Simulation summary

Cd$_{2}$LaSrSi$_{2}$ (space group Pmma) / SevenNet-l3i5 (machine-learned potential) / formation energy per atom -0.4 eV per atom
Fe$_{2}$Nb$_{2}$Sc$_{2}$SiGe$_{3}$ (space group Cm) / PET-MAD-S 1.6 (machine-learned potential) / mean atomic volume 16 Å3/atom
IrCo$_{5}$Ti$_{6}$ (space group Immm) / DFT (r2SCAN) / mass per unit volume 7.845 g/cm³ / avg. NN distance r$_{NN}$ 2.586 Å / lattice parameter a 4.259 Å / b 6.017 Å / lattice constant c 12.79 Å / mean Ir-site bond distance (CN = 8) 2.639 Å
Sr2Ca2Mg2P2BiSb (space group Cm) / BLYP (remark: doubtful: it includes the strain energy of another functional's geometry) / formation energy per atom -1.1 eV per atom